Simulation summary

Calculations on a surface Mo atom (bonded to 10 Mo, and to O of the adsorbate; 0.1 Å above the adsorbate-free surface's top heavy atom) beside intact adsorbed MeOH on clean Mo(110) surface (coverage 0.89 per nm²) with r²SCAN+rVV10 (remark: at best metastable, as a reacted form is lower) yield a min. Mo-Mo bond distance of 2.73 Å, a maximum Mo–Mo bond length of 3.17 Å and an interatomic distance of the Mo-O bond (substrate to adsorbate) of 2.25 Å.